First-principles data

We ran rev-vdW-DF2 on the band of the skeletal bend at C bonded to Mo and O (mixed with the skeletal bend at Mo bonded to five C and O; the 2nd highest in wavenumber of 4 such; 3 modes per cell) at the reacting site after the step Mo(CO)6 → Mo(CO)5* + CO on α-cristobalite SiO2(101) surface with 4.9 single silanol groups per nm² (slab model with a cell area of 1.6 nm²) (remark: not checked against measurements; the product may have lower forms) and found that its IR intensity per cell with the field normal to the surface is 0.1 km/mol.

When N_O–F_O in α-aluminum oxide [R-3c, rhombohedral] (charge 0, atom: Al with 4 O at 1.80 to 2.00 Å, 1 N at 1.88 Å and 1 F at 2.26 Å, 1.9 Å from the defect) is calculated with PBEsol ΔSCF on r2SCAN geometries (remark: such values missed their lab check, which had only other elements), the Al 2p BE shift vs. pristine crystal is -0.39 eV.

We ran r2SCAN meta-GGA on a Ga atom (bonded to 4 O at 1.78 to 1.94 Å) in amorphous InGaZnO4 (cooled at 270 K/ps) (defect-free, quenched sample 3) (remark: such values missed their lab check; a learned potential made the glass) and found that its ⁷¹Ga C_Q is -25.0 MHz and its ηQ is 0.41.

When a top Sn atom (originally bonded to 5 O) carrying 1 CH3COO (the surface has 1 H on its O atoms) on bare (110) surface of rutile SnO2 (in-plane supercell area: 1.29 nm2) is calculated with r2SCAN+rVV10 (remark: sensitive to the slab's thickness), the atomic charge of Sn from Bader analysis is 2.62 e, the combined Bader charge of the ligands is -0.64 e, the outward movement of the Sn atom is 0.12 angstrom, the shortest bond distance from the Sn atom to the surface is 2.05 angstrom and the remaining back-bond count of the Sn atom to the surface is 5.

When the gas-phase reaction Ti(NHMe)(NMe2)3 → Ti(NMe2)3 + NHMe is calculated with a collision-limit estimate on ωB97M(2)//PBE0-D3(BJ) (remark: not checked against measurements), the maximum possible log10 k∞ at 200 °C, k∞ in s⁻¹ is -20.8, the maximum possible log10 k∞ at 300 °C, k∞ in s⁻¹ is -13.9 and the maximum possible log10 k∞ at 400 °C, k∞ in s⁻¹ is -9.0.

When Gd–Ti co-doped polar o-phase Hf0.5Zr0.5O2 (Pca2_1) with Gd on 12.5% and Ti on 6.25% of cation sites, compensated by vacancies on 3.12% of O sites (zero stress, single Hf13Zr13Gd4Ti2O62 SQS, single domain, axis 1 ∥ long axis, axis 3 ∥ P (fluorite reference)) is calculated with DFT-LDA (remark: not checked against measurements; the polar phase is strongly distorted), the stiffness matrix element C44 is 74 GPa, the stiffness matrix element C55 is 66 GPa and the stiffness matrix element C66 is 84 GPa.

When the reaction [C4H11O3P]* + Ru(dmbd)(CO)3 → [C4H11O3P]Ru(dmbd)(CO)2* + CO (Ru(dmbd)(CO)3 = tricarbonyl(2,3-dimethylbutadiene)ruthenium) at a full inhibitor layer of butylphosphonic acid (bound by BuPO3H2 → PC4H10O3* + ½ H2; 5.7 per nm²) on bare Ru(0001) slab (1.57 nm² periodic slab model) is calculated with r2SCAN+rVV10 (remark: not checked against measurements; from a constrained structure, not a true saddle; the reference layer relaxed to a lower form), the apparent activation energy relative to the separated reactants is 6.52 eV and the surface reaction barrier starting from the adsorbed state is 7.01 eV.

We ran r2SCAN+rVV10 on tetragonal (P42/nmc) ZrO2 with Ce on 6.25% of the cation sites (clamped to the polar phase's (001) plane at -2% biaxial strain, in its own lowest orientation, one quasi-random Zr30Ce2O64 cell) and found that its V per cation is 33.24 Å3 and its σ∥ (mean in-plane stress, tensile positive) is -7.2 GPa.

When an O atom (in CH3O; bonded to C, and to Ga of the surface) of reacted MeOH (split into CH3O (on Ga) and H (on N)) on bare GaN(10-10) surface (surface coverage 1.01 nm⁻²) is calculated with HSE06 ΔSCF on r2SCAN+rVV10 geometries (remark: not checked against measurements; other products may be lower), the chemical shift ΔEb of the O 1s binding energy relative to O bound to H and C in gaseous methyl alcohol is -3.81 eV.

When interstitial Zn in tetragonal PbTiO3 [P4mm] (with the pure elements as reservoirs) is calculated with rev-vdW-DF2 with HSE06 band edges (remark: a lower state may be missing; not checked against measurements), the defect formation energy with EF halfway between the VBM and CBM is 1.33 eV and the lowest-formation-energy charge state at midgap is 2 e.

When the reaction Mo(CH2CHCH2)Cp(CO)2* → MoCp(CO)2* + CH2CHCH2* on Mo(110) precovered with 1.1 (Cp) per nm² (1.75 nm² cell) is calculated with r2SCAN+rVV10//rev-vdW-DF2 (remark: the same calculation in rev-vdW-DF2 missed its lab check on clean surfaces' barriers; it may split as it lands; the saddle has no imaginary mode on a rigid slab), the activation energy (Ea) relative to the adsorbed reactant state is 0.12 eV.

We ran RPBE on rescaled r2SCAN geometries on C trapped at a vacancy of Ti in TiSi2 [Fddd] (C next to 4 Si, including the vacancy's formation, C taken from diamond, removed Ti referred to the pure element) (remark: not checked against measurements) and found that its dissolution energy neglecting zero-point vibrations is 5.25 eV.

We ran HISS on an O vacancy near the interface of amorphous HfO2 on amorphous InGa3Zn2O8 (5.8 Å into the amorphous HfO2 from interface 1, total charge +2, reaction: H in the O vacancy + H on a nearby anion → the vacancy + H2) (remark: one path at one site in one model; not checked against measurements) and found that its ΔE‡ (forward) is 0.86 eV, its reverse energy barrier is 0.42 eV and its reaction energy, ΔE is 0.43 eV.

When the dissociation of adsorbed Al(CH3)3 into adsorbed Al(CH3)2 and CH3 on Cl-precovered, Al-terminated θ-CuAl2(001) (8.2 Cl/nm²) (periodic surface cell of 1.46 square nanometres) is calculated with rev-vdW-DF2 (remark: this method missed its lab check on clean surfaces' barriers; the surface itself rearranges; the layer rearranges into a higher form than its reference, and a lower one may exist), the activation energy (Ea) relative to the adsorbed reactant state is 0.67 eV.

We ran binary-encounter-Bethe (BEB) theory on Hartree-Fock orbitals with an ωB97M-V threshold on gaseous MoCl4(PMe3)2 (name: tetrachlorobis(trimethylphosphine)molybdenum) (remark: not checked against measurements; its ionization threshold is unsure; Hartree-Fock's electronic state may differ from DFT's) and found that its total electron-impact ionization cross section at 50 eV is 38.9 Å², its total electron-impact ionization cross section at 70 eV is 40.9 Å², its total electron-impact ionization cross section at 100 eV is 39.4 Å², its total electron-impact ionization cross section at 200 eV is 30.7 Å², its total electron-impact ionization cross section at 500 eV is 17.7 Å² and its total electron-impact ionization cross section at 1000 eV is 10.7 Å².

We ran LAK on r2SCAN geometries on an O atom (bonded to 3 In at 2.06 to 2.15 Å) (the lower in coupling of 2 such) in amorphous indium gallium zinc oxide with an atomic ratio of In:Ga:Zn = 3:1:1 (no defects, quench #1) (remark: such values missed their lab check; a learned potential made the glass) and found that its C_Q(¹⁷O) is -2.84 MHz.

When the point defect C_O in periclase (magnesia) (charge -1, spin 1/2, about D3d symmetry, nucleus: Mg with 5 O at 2.10 to 2.17 Å and 1 C at 2.11 Å, 2.11 Å from the atom with the most spin, mean of 6 alike) is calculated with DD-PBE0 on HSE06 geometries, the ²⁵Mg quadrupolar coupling constant CQ is -11.2 MHz and the Voronoi atomic spin population ρ is 0.029 electrons.

We ran r2SCAN ΔSCF on r2SCAN+rVV10 geometries on a C atom (in C7H5CoO2; bonded to O and Co, and to Si of the surface) of reacted CoCp(CO)2 (inserted into a surface Si-Si bond) on fluorine-passivated Si(100)-2×1 surface with a single F on every dimer atom (surface coverage 0.85 nm⁻²) (remark: its lab check passed, but had no case like this; other products may be lower) and found that its C 1s XPS peak position on a binding-energy scale zeroed at the adsorbate-free surface's vacuum level and calibrated with one measured line is 290.69 eV.

We ran PBE0-D3(BJ) on gaseous SeCl(NH2) and found that its dipole moment is 2.15 D, its highest occupied molecular orbital eigenvalue, ε_HOMO is -6.73 eV, its calculated HOMO-LUMO energy gap is 4.92 eV, its vibrational zero-point energy is 73.3 kJ/mol, its standard molar entropy at 298 K is 295 J/(mol K) and its harmonic wavenumber of the most intense infrared absorption is 566 cm⁻¹.

When (2,4-dimethylpentadienyl)(ethylcyclopentadienyl)ruthenium adsorbed on a full inhibitor layer of trimethoxy(propyl)silane (bound by Si(nPr)(OMe)3 → SiC5H13O2* + CH3O*; 1.7 per nm²) on bare TiN(100) surface (1.78 nm² periodic slab model) is calculated with optB88-vdW//r2SCAN+rVV10 (remark: not checked against measurements; its electronic state is in doubt), the molecular adsorption energy (negative if bound) is -0.81 eV.

When an F atom (bonded to C, and to Hf of the surface; one of 2 alike) of intact adsorbed octafluorocyclobutane on hydroxylated m-HfO2(-111) slab with 2.3 singly coordinated and 2.3 bridge-bonded OH groups per nm² of surface (surface coverage 0.76 nm⁻²) is calculated with r2SCAN on r2SCAN+rVV10 geometries, the Q_Bader of F (ground state) is -0.67 e, the QTAIM charge of F in the presence of the core hole, including the hole's charge is 0.04 e, the Bader electrons gained by the adsorbate upon core-hole creation (overestimates the charge transfer) is 0.08 and the highest minus lowest initial-state F 1s core-level shift (CLS) among like atoms is 0.15 eV.

We ran rev-vdW-DF2//r2SCAN+rVV10 on tetrakis(ethylmethylamido)hafnium adsorbed on a full inhibitor layer of 3-hexyne (bound by hexyne → C6H9* + ½ H2; 3.4 per nm²), less one molecule per cell, on bare W(110) slab (1.48 nm² periodic slab model) (remark: not checked against measurements) and found that its molecular adsorption energy (negative if bound) is -0.85 eV.

We ran optB88-vdW//rev-vdW-DF2 on CH3 adsorbed on Al-terminated RuAl(100) precovered with 5.6 CH3 per nm² (periodic surface cell of 1.07 square nanometres) (remark: the same calculation in rev-vdW-DF2 missed its lab check on clean surfaces; the layer rearranges into a higher form than its reference, and a lower one may exist) and found that its adsorption energy ΔE_ads (exothermic negative) is -2.00 eV and its adsorption energy relative to that on the clean surface (positive = destabilized) is 0.39 eV.

When V_C–As_Si in 4H-silicon carbide (ground-state structure at each charge state q) is calculated with HSE06 hybrid DFT (remark: it may have changed its form; not checked against measurements), the CTL (0/-1) referenced to the valence band edge, +2% in-plane biaxial strain on (001) is 1.982 eV.